First-principles data

ordered Hf0.75Ti0.25O2 (space group Amm2) was studied in SevenNet-0 (machine-learned potential), where its volume equals 11.0 Å^3/atom. Within DFT (PBE), La2V2O9 (space group C2/m) is found to have a ΔH_f of -2.42 eV per atom. Within DFT (PBE), lanthanum(III) iodide (space group P63/m) is found to have a wavenumber of the lowest-lying optical phonon at the Brillouin zone centre (negative if imaginary) of 41.25 cm⁻¹. Within DFT (PBE), G-phase Ni16Mn6Ge7 is found to have a highest spin moment of any atom of 3.620 μ_B.